DFT results

compound	space group	case	method	remark	γ_surf [J/m^2]	lab value
tetragonal MnCuInAl(110) surface	P4mm, no. 99	4.2 Å thick layer	PBE	-	0.97	-
B2 MgAu(110) surface	-	6.9 Å thick layer	EAM (force field)	-	0.77	-
M'-YTaO4	P2/c	(010) surface, 16.6 Å film	PBE	-	0.59	-
orthorhombic BaCl2(001) surface	-	18.7 Å thick layer	PET-MAD-S 1.6 (machine-learned potential)	-	0.33	-
zinc-blende AlAs	F-43m	(110) surface, 8.0 Å film	PET-MAD-S 1.6 (machine-learned potential)	-	0.83	-
tetragonal RuSn2(101) surface	I4/mcm, no. 140	4.2 Å thick layer	PET-OMat-S (machine-learned potential)	-	0.85	-
tetragonal ThCo2Si2(100) surface	I4/mmm, no. 139	8.0 Å thick layer	r2SCAN	doubtful: it includes the strain energy of another functional's geometry	1.93	-
BeHg2Zn2Te5	R3m	(11-20) surface, 4.4 Å film	PBE	-	0.10	-
tetragonal Hf2Ni2Al(100) surface	P4/mbm, no. 127	7.0 Å thick layer	PBE	-	2.14	-
orthorhombic Cs2Se(001) surface	Pnma, no. 62	5.3 Å thick layer	LDA	doubtful: it includes the strain energy of another functional's geometry	0.18	-
monoclinic Sc5InN6(100) surface	C2/m, no. 12	4.8 Å thick layer	PBE	doubtful: it includes the strain energy of another functional's geometry	2.94	-
IrPd2NiGe2	P-4m2	(001) surface, 19.3 Å film	PBE	-	1.16	-
chalcopyrite BeSnP2(110) surface	-	7.6 Å thick layer	SevenNet-0 (machine-learned potential)	-	0.72	-
hcp Co	P63/mmc	(0001) surface, 7.9 Å film	PBEsol	-	2.51	Co (β (HCP), P63/mmc): mean surface energy = 2.1 J/m²
SrMgO2	Pnma	(001) surface, 16.3 Å film	PBEsol	-	1.18	-
omega-Ti(11-20) surface	-	4.5 Å thick layer	PBE	doubtful: it includes the strain energy of another functional's geometry	2.13	Ti (P63/mmc): mean surface energy = 1.7 J/m²
orthorhombic ordered Zr0.2Ti0.8N(001) surface	Immm, no. 71	7.6 Å thick layer	r2SCAN	-	2.91	-
rhombohedral Sb	R-3m	(11-20) surface, 8.8 Å film	PBE	-	0.32	-
tetragonal MgHfN2(110) surface	I-42d, no. 122	5.1 Å thick layer	PET-OMAD-S (machine-learned potential)	-	1.81	-
tetragonal RhNiAl2(110) surface	P4/mmm, no. 123	6.2 Å thick layer	SevenNet-l3i5 (machine-learned potential)	-	1.59	-
InCu3O2	R-3m	(0001) surface, 9.7 Å film	LDA	doubtful: it includes the strain energy of another functional's geometry	0.27	-
orthorhombic ordered Ge0.5Si0.5O2(100) surface	Pmn2_1, no. 31	7.0 Å thick layer	PBE	doubtful: it includes the strain energy of another functional's geometry	2.21	-
tetragonal NbFeZn2(110) surface	P4/mmm, no. 123	3.9 Å thick layer	PBE	doubtful: it includes the strain energy of another functional's geometry	1.70	-
α-cristobalite SiO2	P41212	(001) surface, 12.4 Å film	LDA	doubtful: it includes the strain energy of another functional's geometry	2.15	SiO2 (amorphous): mean surface energy = 0.259 J/m² (296 K, heat of solution)
monoclinic AlB3N2P2(010) surface	Cm, no. 8	4.6 Å thick layer	PBE+D3	doubtful: it includes the strain energy of another functional's geometry	1.16	-
orthorhombic PtNiGeSi(100) surface	Pmn2_1, no. 31	7.1 Å thick layer	r2SCAN	doubtful: it includes the strain energy of another functional's geometry	1.59	-
monoclinic ordered Si1.5Ge0.5C(100) surface	C2, no. 5	10.2 Å thick layer	SevenNet-0 (machine-learned potential)	-	0.88	-
rhombohedral TiNbC2(11-20) surface	R-3m, no. 166	7.7 Å thick layer	MACE-MPA-0 (machine-learned potential)	-	2.96	-
orthorhombic PdAg2(001) surface	Immm, no. 71	8.6 Å thick layer	EAM (force field)	-	1.13	-
hexagonal TiGe(0001) surface	P6_3/mmc, no. 194	10.1 Å thick layer	r2SCAN	doubtful: it includes the strain energy of another functional's geometry	1.28	-
MnFe	Pm-3m	(110) surface, 3.9 Å film	r2SCAN	doubtful: it includes the strain energy of another functional's geometry	2.02	-
HfSnS4	Imma	(110) surface, 10.2 Å film	r2SCAN	doubtful: it includes the strain energy of another functional's geometry	0.44	-